Calculated properties

Formula & Space group & System & Functional & Remark & Result \\
\hline
monoclinic hafnia & P2$_1$/c, no. 14 & defect pair of a niobium substitutional on hafnium and a silicon substitutional on hafnium, net spin 1 μB at charge -2 and 2 μB at charge -3 & r²SCAN & may be a broken-symmetry spin state; the pair isn't bound at some charges & ΔQ (-2/-3) 1.72 amu^½ Å; peak atomic displacement for the -2/-3 charge-state pair 0.12 Å \\
Si(111) surface with each topmost Si atom capped by one CH$_3$ & - & O atom (in HO2Ru; bonded to Ru, and to 2 Si of the surface) of reacted RuO4 (split into HORu (with H from the slab, on C) and 3 × O (on Si)), coverage 0.87 per nm² & r2SCAN ΔSCF on r2SCAN+rVV10 geometries & not checked against measurements; other products may be lower & chemical shift ΔE$_b$ of the oxygen 1s binding energy relative to oxygen bonded to ruthenium in RuO$_4$ vapour -3.48 eV; ΔBE_initial(O 1s) vs. O bonded to Ru in RuO$_4$(g) -2.24 eV; final-state relaxation contribution to the O 1s chemical shift from oxygen bonded to ruthenium in the free RuO$_4$ molecule -1.24 eV \\
adsorbed SiHI$_2$ on the Si-terminated CoSi$_2$(111) slab with a preadsorbed iPr-amd coverage of 1.3 nm⁻² & - & 1.49 nm² cell, iPr-amd: N,N'-diisopropylacetamidinate & rev-vdW-DF2 & this method missed its lab check on clean surfaces & formation energy relative to HI(g), SiH$_4$(g) and H$_2$(g) -2.44 eV \\
amorphous In-Ga oxide (In:Ga = 2:1) & - & O atom (neighbours Ga at 1.83 Å (which has 3 O), Ga at 1.95 Å (5 O), In at 2.23 Å (6 O); 2.86 Å from the defect) at an O vacancy (charge +1; the missing O was bonded to 2 In and 1 Ga; nearest metals Ga at 1.8 Å, In at 2.1 Å, In at 2.3 Å, In at 3.2 Å and Ga at 3.3 Å) & HSE06 on r2SCAN geometries & a learned potential made the glass; the structure isn't a minimum in HSE06; it may ionize in a larger cell; this form is never the stable one in HSE06 & local s spin magnetization inside the PAW sphere 0.008 electrons; spin-up minus spin-down p occupancy of the atom's PAW sphere 0.051 electrons \\
BP:Te (F-43m, [Te] = 2.7×10²¹ cm⁻³, 6.25% of the P sublattice) & - & periodic array of neutral dopants, at the undoped r2SCAN lattice, no spin-orbit coupling & LAK on r2SCAN geometries & not checked against measurements & ratio of doped to pristine band group velocity at the Fermi level, with supercell folding corrected for 1; fraction of spectral weight remaining in the unfolded band at the Fermi surface (FS) 98 %; Te character of the band at the Fermi surface 8.7 %; projected weight of the undoped band on the atom to be replaced, at the Fermi surface 4.0 % \\
one Cd atom on free-standing monolayer 1H-WS2 with O in place of one S of the upper face & - & - & r2SCAN+rVV10 & this method missed its lab check & −ΔE$_{ads}$ at the most stable site, relative to the free atom 0.38 eV; E$_{TS}$ (through-sheet penetration, free atom = 0) 7.95 eV; ΔE at the most stable site vs. bulk Cd 0.95 eV; formation energy of the pass-through transition state, referenced to bulk Cd 9.28 eV; energy relative to an adatom on the pristine sheet at its deepest site -0.17 eV; transition-state energy for passing through the sheet, relative to an adatom on the pristine sheet 8.17 eV \\
*Al(CH$_3$)$_3$Cl → *Al(CH$_3$)$_3$ + *Cl on NiAl(100) (Al-terminated) & - & - & rev-vdW-DF2 & this method missed its lab check; a bond is so stretched that an adsorbate may be little more than its pieces & E$_a$ from the adsorbed reactant 0.00 eV \\
bare Ru(0001) & - & gain peak (mostly the symmetric C-H stretch of CH3 bonded to N) in the infrared difference spectrum (after less before, reacting groups only, field normal to the surface, 20 cm-1 line width) of the step Hf(NMe2)4 → Hf(NMe2)3* + NMe2*, 1.0 nm² cell & r2SCAN+rVV10 & not checked against measurements; the product may have lower forms & IR intensity increase ΔI per cell, as one line of the same peak height 55 km/mol \\
TiAlN$_2$ & I4$_1$/amd, no. 141 & iridium substitutional on titanium, an ordered alloy & RPBE on r2SCAN geometries & not checked against measurements & defect formation energy of dissolved Ir, chemical potentials fixed by bulk Ir and bulk Ti 5.42 eV \\
one O2 molecule on free-standing monolayer h-BN with a four-atom hole (one N and its three neighbours) whose 6 rim atoms each carry one H & - & - & r2SCAN+rVV10 & r2SCAN+rVV10 missed its lab check on the few such cases measured & relative energy of the membrane-crossing TS (free gas + sheet = 0) 0.83 eV; E(physisorbed system) − E(clean surface) − E(free adsorbate) -0.159 eV; energy barrier E$_b$ for crossing the membrane from the physisorption well 0.99 eV \\
reaction Ni(CH2CHCH2)Cp(g) + 3 CH3CH2OH(g) → Ni(s) + 8/3 CH3CHCH2(g) + 3 CH3CHO(g) & - & - & CCSD(T) with measured sublimation enthalpies & - & ΔH(298 K) of reaction 0.65 eV \\
aluminum nitride & - & defect pair of a nitrogen interstitial and a nitrogen interstitial, charge +1, spin 1/2, about C1 symmetry & HSE06 & - & total spin population on the Al atoms 0.07 electrons; total spin population on the N atoms 0.93 electrons \\